Within r2SCAN+rVV10, a freestanding (001)-oriented HfO2 thin film 8 cation layers thick, cut from the ferroelectric orthorhombic Pca2_1 phase (P_s along c, 1 × (F⁻ adsorbed on the + face, F replacing O on the − face) per cell of area 26 Å²) (remark: not checked against measurements) is found to have an effective co-ordination number of cation layer 7, counting inwards from the face with positive bound polarisation charge of 6.7 and an effective co-ordination number of cation layer 8, counting inwards from the face with positive bound polarisation charge of 5.8. Within r2SCAN+rVV10, a free-standing (011) film of 8 cation layers cut from polar orthorhombic (Pca21) Hf0.5Zr0.5O2 (polar axis c, Hf and Zr in alternate planes, at -3% biaxial strain, bare, faces named by its polarization as cut) (remark: not checked against measurements; the film left that phase as it relaxed, and what it became depends on the search) is found to have an effective co-ordination number of cation layer 7, counting inwards from the face with positive bound polarisation charge of 6.7 and an effective co-ordination number of cation layer 8, counting inwards from the face with positive bound polarisation charge of 5.8.